Computed values

Tm2Pd2In in P4/mbm by r²SCAN+SOC → net magnetization 0.6 μB/atom
NbMo3S4Se4 in P-6m2, #187, As incorporated on the Se sublattice (next to 3 Nb), 1 in 16 by r²SCAN+rVV10 → DOS near EF (about ±0.4 eV) 0.221 states/eV per atom